Zn2SnSe4 [I-42m] | evGW0@PBEsol | calculated band gap 2.2 eV
B2PAs [P-4m2], -2.4% strain applied along the [100] axis | hybrid DFT (HSE06) | calculated band gap 1.5 eV
Hg6SeTe5 [P3m1], at the lattice parameters of Cd6SeTe5 | PBEsol+D3 | calculated band gap 0.0 eV
hexagonal zinc selenide | hybrid DFT (HSE06) | calculated band gap 2.5 eV; vs observed: band gap 2.8 eV (wurtzite, 300 K, direct)
HgIn4As4Se [R3m] | hybrid DFT (HSE06) | calculated band gap 0.3 eV
W-Mo-Ru compound WMoRu6 [P-6m2] | GAM | calculated band gap 0.0 eV
Ba4N2HI [R-3m] | DSH | calculated band gap 2.8 eV
Zn4InGaO7 [P63/mmc], +2.4% biaxial strain in the (0001) plane, other dimensions held | DD-r²SCANH | calculated band gap 3.5 eV; vs observed: Zn4InGaO7 (amorphous): optical gap 2.85 eV (298 K, nominal target composition, film Zn content differs, Tauc plot)